Formula & Space group & Case & Functional & Remark & Result \\
\hline
cubic AlInPt & No. 216 & - & DFT (LDA) & - & density of states within about 0.2 eV of the Fermi level 0.373 states/eV per atom; mean Fermi velocity 11.02 10⁵ m/s \\
rhombohedral Pb$_{5}$C$_{3}$Ge$_{2}$ & No. 160 & - & DFT-PBE & - & density of states within about 0.2 eV of the Fermi level 0.249 states/eV per atom \\
tetragonal VCuOTe & No. 129 & under biaxial strain of +1% in the (001) plane, other dimensions fixed & DFT-PBEsol & - & density of states within about 0.2 eV of the Fermi level 0.572 states/eV per atom; spin polarisation near the Fermi level 72.88 %; largest spin moment on one atom 2.036 μB; energy relative to the unstrained cell 1.921 meV/atom; mean in-plane stress, positive in tension 2.050 GPa \\
β′-ZnAg & - & -2.25% (001) biaxial strain & DFT-PBE & - & density of states within about 0.2 eV of the Fermi level 0.244 states/eV per atom; mean Fermi velocity 14.65 10⁵ m/s; mean in-plane stress, positive in tension -0.838 GPa \\
AuCuAl4 & I422 & -1% uniaxial strain along [001] & DFT-PBE & - & density of states within about 0.2 eV of the Fermi level 0.333 states/eV per atom \\
tetragonal Ta$_{3}$BC$_{2}$ & No. 139 & pressurized to 16 GPa & DFT-PBE & - & density of states within about 0.2 eV of the Fermi level 0.310 states/eV per atom \\
TiReS2Se2 & - & sheet & WC & - & density of states within about 0.2 eV of the Fermi level 0.340 states/eV per atom \\
trigonal InCuAu$_{2}$Sb & No. 156 & - & DFT (r2SCAN) & - & density of states within about 0.2 eV of the Fermi level 0.329 states/eV per atom \\
rhombohedral GeSb$_{2}$SeTe$_{3}$ & No. 160 & - & rev-vdW-DF2 & doubtful & density of states within about 0.2 eV of the Fermi level 0.248 states/eV per atom \\
Pb2NbTiO6 & P4/mmm & - & DFT-PBEsol & - & density of states within about 0.2 eV of the Fermi level 0.231 states/eV per atom \\
orthorhombic Nb$_{2}$TaN$_{3}$ & No. 71 & - & LAK & - & density of states within about 0.2 eV of the Fermi level 0.428 states/eV per atom \\
tetragonal Sn$_{2}$Ag$_{3}$Au$_{3}$ & No. 99 & pressurized to 10 GPa & DFT (LDA) & - & density of states within about 0.2 eV of the Fermi level 0.283 states/eV per atom \\
cubic PdLi & No. 221 & constrained to the MgPd lattice & DFT-PBE & - & density of states within about 0.2 eV of the Fermi level 0.319 states/eV per atom; mean Fermi velocity 7.747 10⁵ m/s; shear modulus (Hill average) 13.43 GPa; Young's modulus (Hill average) 34.27 GPa; elastic constant C11 31.87 GPa; elastic constant C12 22.24 GPa \\
ZrN & P63/mmc & - & DFT (LDA) & - & density of states within about 0.2 eV of the Fermi level 0.257 states/eV per atom \\
cubic BiPbAu$_{4}$ & No. 216 & -0.8% (001) biaxial strain & DFT-PBE & - & density of states within about 0.2 eV of the Fermi level 0.357 states/eV per atom; mean in-plane stress, positive in tension -0.326 GPa \\
tetragonal Hf$_{2}$CS$_{2}$ & No. 139 & - & DFT (r2SCAN) & doubtful & density of states within about 0.2 eV of the Fermi level 0.048 states/eV per atom \\